Computed values

We ran DFT (r2SCAN) on the (10-11) surface plane of O3-sodium titanium disulfide in R-3m, No. 166 (terminated by half a layer of Na, with S beneath) and found that its direction-averaged surface stress (tensile positive) is 0.8 N/m.
When the (100) surface plane of tetragonal platinum silver silicide Pt5AgSi in P4/mmm, No. 123 (terminated by half a layer of Pt2Ag, with Pt3Si beneath) is calculated with DFT (r2SCAN), the direction-averaged surface stress (tensile positive) is 2.1 N/m.
When the (111) surface plane of cubic Sc-Rh-Al compound ScRh2Al in Fm-3m, No. 225 (terminated by half a layer of Sc, with Rh beneath) is calculated with DFT (r2SCAN), the direction-averaged surface stress (tensile positive) is 2.5 N/m.
When the (110) surface of SrPdGa3 in Cmcm (ending in Ga over 2 Ga) is calculated with DFT (r2SCAN), the direction-averaged surface stress (tensile positive) is 0.7 N/m.
When the (102) surface plane of tetragonal Li-La-Bi compound LiLaBi2 in P4/nmm, No. 129 (LiLaBi-terminated, with Bi beneath) is calculated with r²SCAN+rVV10, the direction-averaged surface stress (tensile positive) is 0.4 N/m.
We ran r²SCAN+rVV10 on the (010) surface plane of orthorhombic La2Se2S in Cmc21, No. 36 (Se-terminated, with La beneath) and found that its direction-averaged surface stress (tensile positive) is -1.0 N/m.
We ran DFT (r2SCAN) on the (110) surface plane of half-Heusler niobium iron antimonide (NbFeSb-terminated, with NbFeSb beneath) and found that its direction-averaged surface stress (tensile positive) is 1.9 N/m.
We ran DFT (r2SCAN) on the (011) surface plane of orthorhombic W4O14P in P212121, No. 19 (terminated by 2 O, with 2 O and W2O2 beneath) and found that its direction-averaged surface stress (tensile positive) is -0.9 N/m.
We ran DFT (r2SCAN) on the (010) surface plane of orthorhombic TbAsSe in Pnma, No. 62 (TbAsSe-terminated, with TbAsSe beneath) and found that its direction-averaged surface stress (tensile positive) is 1.2 N/m.
When the (110) surface of MgIrPdSn in F-43m (ending in MgIrPdSn over MgIrPdSn) is calculated with DFT (r2SCAN), the direction-averaged surface stress (tensile positive) is 2.7 N/m.
We ran DFT (r2SCAN) on the (210) surface plane of orthorhombic niobium iridium germanide NbIrGe in Pnma, No. 62 (Ge-terminated, with Nb beneath) and found that its direction-averaged surface stress (tensile positive) is 2.4 N/m.
We ran r²SCAN+rVV10 on the (110) surface plane of TlSe-type In0.5Ga0.5Te (terminated by half a layer of In, with Te beneath) and found that its direction-averaged surface stress (tensile positive) is 0.2 N/m.